Simulation summary

Crystal, Space group, Functional, Result
spinel ZnCo2S4, -, r²SCAN, net magnetization 0.00 μ_B/atom
Sr2Cu6P5, "I4/mmm, no. 139", r²SCAN, elongation of the equilibrium crystal shape 1; equilibrium morphology flatness 1.49; area fraction of the dominant facet family in the Wulff shape 82 %; Wulff-averaged surface energy 0.62 J/m^2; nanoparticle formation energy (size 5 nm) -0.445 eV atom⁻¹; sphericity of the equilibrium crystal shape 0.87